Formula & System & Method & Remark & Result \\
\hline
bare monoclinic ZrO2(-111) & surface O atom (bonded to H and 2 Zr; 0.1 Å above the adsorbate-free surface's top heavy atom) beside reacted CF3COOH (split into C2F3O2 (on Zr) and H (on O)), coverage 0.75 per nm² & HSE06 ΔSCF on r2SCAN+rVV10 geometries & its lab check passed, but had no case like this; other products may be lower & O 1s core ionization energy (relative to the vacuum level of the surface with no adsorbate, calibrated using one experimental peak) 536.82 eV; O 1s CLS relative to the substrate component 1.64 eV \\
clean (110) surface of In$_{0.5}$Ga$_{0.5}$As & O atom (bonded to Ru) of intact adsorbed RuO4, 0.69 nm⁻² coverage & PBEsol ΔSCF on r2SCAN+rVV10 geometries & its lab check passed, but had no case like this; the alloy is an ordered stand-in; a bond of the surface opens; less sure, as electrons probably drifted into a level that the hole pulls down & O 1s core ionization energy (relative to the vacuum level of the surface with no adsorbate, calibrated using one experimental peak) 536.00 eV \\
orthorhombic Hf0.5Zr0.5O2 between W(001) electrodes with 6.0 more O per nm² & O atom (bonded to 2 Zr at 2.11 to 2.18 Å and 1 W at 2.11 Å; 1.8 Å from the defect's centre; 2.0 Å into the orthorhombic Hf0.5Zr0.5O2 from the electrode's outer plane that the polarization points towards) at an O vacancy (2.1 Å into the orthorhombic Hf0.5Zr0.5O2 from the electrode's outer plane that the polarization points towards) in a stack & LAK ΔSCF on r2SCAN geometries & atoms' shifts narrowly missed their lab check; one small model of the interface; the stack has a lower, rebuilt form; the oxide's binding energies are probably too high & O 1s CEBE (zero at E$_F$, scale calibrated to one measured line) 530.34 eV \\
amorphous HfO2 with 6.7 OH per nm² & surface O atom (bonded to 2 Hf, and to C of the adsorbate; 2.3 Å below the adsorbate-free surface's top heavy atom) beside intact adsorbed CF2, coverage 0.84 per nm² & HSE06 ΔSCF on r2SCAN+rVV10 geometries & its lab check passed, but had no case like this; one small patch, and a learned potential made the glass; partly dissociated, with a bond stretched by over 18%; at best metastable, as a reacted form is lower; a bond of the surface opens & O 1s core ionization energy (relative to the vacuum level of the surface with no adsorbate, calibrated using one experimental peak) 536.12 eV; O 1s CLS relative to the substrate component 1.77 eV \\
clean Si$_{0.5}$Ge$_{0.5}$(100)-p(2×2) with buckled dimers & O atom (in OH; bonded to H, and to Si and Ge of the surface) of reacted H2O2 (split into OH (on Ge and Si) and OH (on Si)), 0.82 nm⁻² coverage & HSE06 ΔSCF on r2SCAN+rVV10 geometries & one random arrangement of the alloy; other products may be lower & O 1s core ionization energy (relative to the vacuum level of the surface with no adsorbate, calibrated using one experimental peak) 538.02 eV \\
bare α-Al2O3(1-102) & surface O atom (bonded to H and 3 Al; donating an H bond to O; 0.1 Å above the adsorbate-free surface's top heavy atom) beside reacted acetylacetone (enol) (split into C5H7O2 (on Al) and H (on O)), coverage 0.82 per nm² & PBEsol ΔSCF on r2SCAN+rVV10 geometries & other products may be lower & O 1s core ionization energy (relative to the vacuum level of the surface with no adsorbate, calibrated using one experimental peak) 537.99 eV; O 1s CLS relative to the substrate component 1.86 eV \\
unfunctionalized (0001) face of hexagonal La$_2$O$_3$ & surface O atom (bonded to 2 La, and to C of the adsorbate; 0.9 Å above the adsorbate-free surface's top heavy atom) beside intact adsorbed HCOOH, 0.83 nm⁻² coverage & HSE06 ΔSCF on r2SCAN+rVV10 geometries & its lab check passed, but had no case like this; at best metastable, as a reacted form is lower; a bond of the surface opens; a little less sure, as it converged slowly & O 1s core ionization energy (relative to the vacuum level of the surface with no adsorbate, calibrated using one experimental peak) 535.16 eV \\
α-cristobalite SiO2(101) with 4.9 single silanols per nm² & O atom (in ClHOSb; bonded to H and Sb; accepting an H bond from O, donating an H bond to O) of the adsorbed product of the step O-SbCl2* + H2O → O-SbCl(OH)* + HCl (earlier: SbCl3 binds at O-H and loses Cl as HCl), coverage 0.61 per nm² & HSE06 ΔSCF on r2SCAN+rVV10 geometries & its lab check passed, but had no case like this; the product may have lower forms; less sure, as electrons probably drifted into a level that the hole pulls down & O 1s core ionization energy (relative to the vacuum level of the surface with no adsorbate, calibrated using one experimental peak) 537.88 eV; O 1s CLS relative to the substrate component -0.07 eV \\
hydroxylated anatase TiO2(001), with 4.7 terminal OH per nm² & surface O atom (bonded to Ti, and to Zr of the adsorbate; 0.3 Å above the adsorbate-free surface's top heavy atom) beside the adsorbed product of the step O-H* + Zr(NMe2)4 → O-Zr(NMe2)3* + HNMe2, coverage 0.78 per nm² & HSE06 ΔSCF on r2SCAN+rVV10 geometries & its lab check passed, but had no case like this; the real surface's full reconstruction is left out; the product may have lower forms & O 1s core ionization energy (relative to the vacuum level of the surface with no adsorbate, calibrated using one experimental peak) 535.29 eV; O 1s CLS relative to the substrate component -0.47 eV \\
monoclinic ZrO2(010) between TiN(001) electrodes & O atom (bonded to 1 Al at 1.89 Å, 3 Zr at 2.19 to 2.38 Å and 1 Ti at 2.23 Å; bonded to the added Al; 2.2 Å into the monoclinic ZrO2(010) from the electrode's outer plane) at Al on N's site (2.4 Å into the monoclinic ZrO2(010) from the electrode's outer plane) in a stack & r2SCAN ΔSCF & atoms' shifts narrowly missed their lab check; one small model of the interface; the stack has a lower, rebuilt form; includes a wider rearrangement of the stack; atoms move off their sites; the stack's own moments are left out; the oxide's binding energies are probably too high & O 1s CEBE (zero at E$_F$, scale calibrated to one measured line) 531.82 eV \\
hydroxylated wurtzite ZnO(0001) (5.6 bridging OH/nm²) & surface O atom (bonded to 2 H and Zn; donating 2 H bonds to O; 0.6 Å above the adsorbate-free surface's top heavy atom) beside intact adsorbed HfCl4, 0.92 nm⁻² coverage & r2SCAN ΔSCF on r2SCAN+rVV10 geometries & its lab check passed, but had no case like this; the slab has an unscreened polarization field; the slab's own field lowers the top's lines by roughly 0.2 eV against the substrate's; a bond of the surface opens & O 1s core ionization energy (relative to the vacuum level of the surface with no adsorbate, calibrated using one experimental peak) 535.85 eV; O 1s CLS relative to the substrate component 2.57 eV; O 1s XPS shift due to initial-state effects, measured from the substrate's own peak 0.84 eV \\
clean (111) surface of copper & O atom (in C5O5W; bonded to C; one of 5 alike) of the adsorbed product of the step W(CO)6 → W(CO)5* + CO*, 1.14 nm⁻² coverage & r2SCAN ΔSCF on r2SCAN+rVV10 geometries & its lab check passed, but had no case like this; the product may have lower forms & BE(O 1s) relative to the Fermi edge with single-line experimental calibration 532.29 eV \\
hydroxylated (111)-oriented slab of bixbyite In$_2$O$_3$ with 3.4 bridged OH groups per nm² & surface O atom (bonded to H and 2 In; donating an H bond to O; 0.6 Å below the adsorbate-free surface's top heavy atom) beside reacted SiMe3Cl (split into C3H9Si (on O) and Cl (on In)), 0.56 nm⁻² coverage & PBEsol ΔSCF on r2SCAN+rVV10 geometries & its lab check passed, but had no case like this; other products may be lower & O 1s core ionization energy (relative to the vacuum level of the surface with no adsorbate, calibrated using one experimental peak) 534.98 eV; O 1s CLS relative to the substrate component 0.93 eV \\
OH-terminated amorphous Ta$_2$O$_5$ (4.7 OH nm⁻²) & surface O atom (bonded to 2 Ta; 1.9 Å below the adsorbate-free surface's top heavy atom) beside the adsorbed product of the step O-H* + O-Ti(NMe2)3* → (O)2Ti(NMe2)2* + HNMe2 (earlier: Ti(NMe2)4 binds at O-H and loses NMe2 as HNMe2), 0.79 nm⁻² coverage & PBEsol ΔSCF on r2SCAN+rVV10 geometries & its lab check passed, but had no case like this; one small patch, and a learned potential made the glass; the surface is metastable, as it has a lower form; the product may have lower forms & O 1s core ionization energy (relative to the vacuum level of the surface with no adsorbate, calibrated using one experimental peak) 535.04 eV; O 1s CLS relative to the substrate component -0.30 eV \\
TaN(001)/a-Al$_2$O$_3$/TaN(001) MIM structure & O atom (bonded to 4 Al at 1.78 to 2.16 Å; 5.2 Å into the amorphous Al2O3 from the electrode's outer plane) in a stack & LAK ΔSCF on r2SCAN geometries & atoms' shifts narrowly missed their lab check; one small model of the interface; the stack has a lower, rebuilt form; the oxide's binding energies are probably too high & O 1s CEBE (zero at E$_F$, scale calibrated to one measured line) 533.37 eV \\
(111) surface of iridium with 25% of its fcc hollows occupied by oxygen in a 2×2 superstructure & surface O atom (bonded to 3 Ir, and to Si of the adsorbate; 0.3 Å above the adsorbate-free surface's top heavy atom) beside intact adsorbed SiBr4, 0.98 nm⁻² coverage & RPBE ΔSCF on r2SCAN+rVV10 geometries & its lab check passed, but had no case like this; at best metastable, as a reacted form is lower & BE(O 1s) relative to the Fermi edge with single-line experimental calibration 530.30 eV \\
hydroxylated β-Ga$_2$O$_3$(010) surface with 5.8 terminal and 5.8 bridging OH groups per nm² & O atom (in C2H6GaO3; bonded to O and Ga, and to Ga of the surface) of the adsorbed product of the step O-GaMe2* + O3 → O-GaMe(OOOMe)* (earlier: GaMe3 binds at O-H and loses Me as CH4), 0.73 nm⁻² coverage & HSE06 ΔSCF on r2SCAN+rVV10 geometries & its lab check passed, but had no case like this; the product may have lower forms & O 1s core ionization energy (relative to the vacuum level of the surface with no adsorbate, calibrated using one experimental peak) 537.58 eV; O 1s CLS relative to the substrate component 1.83 eV \\
clean C54-TiSi$_2$(001) & O atom (bonded to C, and to Si and Ti of the surface) of intact adsorbed HCHO, 0.64 nm⁻² coverage & PBEsol ΔSCF on r2SCAN+rVV10 geometries & its lab check passed, but had no case like this; the thin slab distorts; the surface is metastable, as it has a lower form & BE(O 1s) relative to the Fermi edge with single-line experimental calibration 532.08 eV \\
clean Ge(100)-p(2×2) surface with asymmetric dimers & O atom (bonded to C; one of 2 alike) of intact adsorbed CoCp(CO)2, 0.78 nm⁻² coverage & HSE06 ΔSCF on r2SCAN+rVV10 geometries & its lab check passed, but had no case like this; less sure, as electrons probably drifted into a level that the hole pulls down & O 1s core ionization energy (relative to the vacuum level of the surface with no adsorbate, calibrated using one experimental peak) 538.84 eV \\
pristine β-Si$_3$N$_4$(0001) & O atom (bonded to C, and to Si of the surface; O-C 1.34 Å, O-surface Si 1.65 Å) of intact adsorbed dicobalt hexacarbonyl tert-butylacetylene, 0.67 nm⁻² coverage & PBEsol ΔSCF on r2SCAN+rVV10 geometries & its lab check passed, but had no case like this; the surface is metastable, as it has a lower form; partly dissociated, with a bond stretched by over 18%; at best metastable, as a reacted form is lower; a bond of the surface opens & O 1s core ionization energy (relative to the vacuum level of the surface with no adsorbate, calibrated using one experimental peak) 538.41 eV \\
TiN(111) with a complete O monolayer at the would-be N positions and 1/3 ML of H bound to O & surface O atom (bonded to 3 Ti; level with the adsorbate-free surface's top heavy atom) beside intact adsorbed TaCl5, 1.08 nm⁻² coverage & PBEsol ΔSCF on r2SCAN+rVV10 geometries & its lab check passed, but had no case like this; an idealized termination; a bond of the surface opens & BE(O 1s) relative to the Fermi edge with single-line experimental calibration 530.60 eV \\
bare W(110) & O atom (in CO; bonded to C, and to W of the surface) of the adsorbed product of the step Ni(CO)4 → Ni(CO)3* + CO*, coverage 0.88 per nm² & r2SCAN ΔSCF on r2SCAN+rVV10 geometries & its lab check passed, but had no case like this; the product may have lower forms & BE(O 1s) relative to the Fermi edge with single-line experimental calibration 530.99 eV \\
TaN(001)/a-SiO$_2$/TaN(001) stack with 4.0 extra O atoms per nm² & O atom (bonded to 1 Si at 1.60 Å and 1 Ta at 1.88 Å with an angle of 176°; 3.1 Å from the defect's centre; 1.8 Å into the amorphous SiO2 from the electrode's outer plane) at O on N's site (in the electrode's outer plane) in a stack & r2SCAN ΔSCF & atoms' shifts narrowly missed their lab check; one small model of the interface; the oxide's binding energies are probably too high & O 1s CEBE (zero at E$_F$, scale calibrated to one measured line) 530.97 eV \\